DFT results

AcOsN2 (actinium osmium nitride) (P4/mmm, tetragonal)
functional: phonons alone in PBEsol, at 300 K
electronic mean free path ℓ at T = 300 K: 16.5 nm